DFT results

adlayer of iPr-amd on Al/Cu-terminated θ-CuAl2(101), 1.88 nm² cell, iPr-amd: N,N'-diisopropylacetamidinate | optB88-vdW//rev-vdW-DF2 (remark: not checked against measurements) | mean formation energy per adsorbate at 0.5 per nm², referenced to CH4(g), NH3(g) and H2(g): 4.89 eV | mean formation energy per adsorbate at 1.1 per nm², referenced to CH4(g), NH3(g) and H2(g): 4.88 eV | mean formation energy per adsorbate at 1.6 per nm², referenced to CH4(g), NH3(g) and H2(g): 5.00 eV
NH2 overlayer on Ti5Si3(0001) with both Si and Ti exposed, 1.44 nm² cell | rev-vdW-DF2 (remark: not checked against measurements; the surface itself rearranges) | average formation energy per adsorbate at a coverage of 14.6 nm⁻², relative to gas-phase NH3 and H2: -0.27 eV
Al-terminated NiAl(100) with an adlayer of CH3O, 1.0 nm² cell | rev-vdW-DF2 (remark: not checked against measurements) | mean formation energy per adsorbate at 1.0 per nm², referenced to CH4(g), H2O(g) and H2(g): -0.83 eV | mean formation energy per adsorbate at 4.0 per nm², referenced to CH4(g), H2O(g) and H2(g): -0.77 eV | mean formation energy per adsorbate at 6.0 per nm², referenced to CH4(g), H2O(g) and H2(g): -0.72 eV | mean formation energy per adsorbate at 7.0 per nm², referenced to CH4(g), H2O(g) and H2(g): -0.67 eV | mean formation energy per adsorbate at 8.0 per nm², referenced to CH4(g), H2O(g) and H2(g): -0.60 eV | mean formation energy per adsorbate at 9.0 per nm², referenced to CH4(g), H2O(g) and H2(g): -0.52 eV
an adlayer of atomic F on Ir(100), 1.19 nm² cell | RPBE//rev-vdW-DF2 | average formation energy per adsorbed species at 15.9 per square nanometre, relative to F2 in the gas phase: -1.87 eV | average formation energy per adsorbed species at 18.5 per square nanometre, relative to F2 in the gas phase: -1.57 eV | average formation energy per adsorbed species at 21.0 per square nanometre, relative to F2 in the gas phase: -1.24 eV
fluorine adatom layer on the RuAl(110) surface exposing both aluminum and ruthenium, 1.01 nm² cell | optB88-vdW//rev-vdW-DF2 (remark: not checked against measurements; at best metastable in rev-vdW-DF2) | average formation energy per adsorbed species at 11.8 per square nanometre, relative to F2 in the gas phase: -3.57 eV
pentane-2,4-dionate on the Pt(111) surface, 1.29 nm² cell, acac: acetylacetonate | RPBE//rev-vdW-DF2 (remark: not checked against measurements) | mean formation energy per adsorbate at 0.8 per nm², referenced to CH4(g), H2O(g) and H2(g): 7.25 eV | mean formation energy per adsorbate at 1.6 per nm², referenced to CH4(g), H2O(g) and H2(g): 7.34 eV | mean formation energy per adsorbate at 2.3 per nm², referenced to CH4(g), H2O(g) and H2(g): 7.44 eV | mean formation energy per adsorbate at 3.1 per nm², referenced to CH4(g), H2O(g) and H2(g): 7.43 eV | mean formation energy per adsorbate at 4.7 per nm², referenced to CH4(g), H2O(g) and H2(g): 7.89 eV
atomic hydrogen adsorbed as a layer on Al-terminated Ni2Al3(10-11), 1.21 nm² cell | rev-vdW-DF2 (remark: not checked against measurements) | average formation energy per adsorbed species at 0.8 per square nanometre, relative to H2 in the gas phase: -0.43 eV | average formation energy per adsorbed species at 4.1 per square nanometre, relative to H2 in the gas phase: -0.33 eV | average formation energy per adsorbed species at 10.8 per square nanometre, relative to H2 in the gas phase: -0.19 eV | average formation energy per adsorbed species at 12.4 per square nanometre, relative to H2 in the gas phase: -0.18 eV
adsorbed silicon atoms on the Al/Cu-terminated η2-CuAl(001) surface, indexed with b < c < a, 1.23 nm² cell | r²SCAN+rVV10//rev-vdW-DF2 (remark: not checked against measurements) | average formation energy per adsorbate at a coverage of 0.8 nm⁻², relative to gas-phase SiH4 and H2: -0.29 eV | average formation energy per adsorbate at a coverage of 2.4 nm⁻², relative to gas-phase SiH4 and H2: -0.19 eV | average formation energy per adsorbate at a coverage of 4.1 nm⁻², relative to gas-phase SiH4 and H2: -0.15 eV | average formation energy per adsorbate at a coverage of 10.6 nm⁻², relative to gas-phase SiH4 and H2: 0.02 eV | average formation energy per adsorbate at a coverage of 12.2 nm⁻², relative to gas-phase SiH4 and H2: 0.03 eV | average formation energy per adsorbate at a coverage of 14.6 nm⁻², relative to gas-phase SiH4 and H2: 0.04 eV